Computed values

When a rock-salt ZnO supercell with 4 of its 16 Zn atoms replaced by Be (one quasi-random cell, stress-free) is calculated with r2SCAN+rVV10 (remark: not checked against measurements; the rock-salt cell is probably only metastable; the rock-salt cell is far from its ideal form; functionals give different forms of the rock-salt cell), the energy relative to 0.75 wurtzite ZnO + 0.25 wurtzite BeO is 386.1 meV per formula unit.